Mo$_{3}$WS$_{8}$, sheet by optB86b-vdW (remark: doubtful: it includes the strain energy of another functional's geometry) → E$_{mix}$ (reference: WS$_{2}$ and MoS$_{2}$ sheets of the same type) -1.628 meV per atom